Calculated properties

| compound | symmetry | case | functional | remark | result |
|---|---|---|---|---|---|
| Pd₄Ba₈TeS₃ | C2/m | - | PBEsol | - | volume 33.5 Å³/atom |
| Al₉Nb₂Ta | C2/m | (100) surface, 8.5 Å slab | BEEF-vdW | doubtful: it includes the strain energy of another functional's geometry | surface energy 2.37 J/m2 |
| IrRu₃ | P6̄m2 | Ni-on-Ru substitution (next to 3 Ir and 9 Ru), 1-in-27 replacement | PBEsol | - | density of states within about 0.4 eV of the Fermi level 0.853 states/eV per atom |
| TaNbMoP3 | P3m1 | Hf substituting for Ta, 1 in 4 | r²SCAN | - | substitution energy -0.51 eV |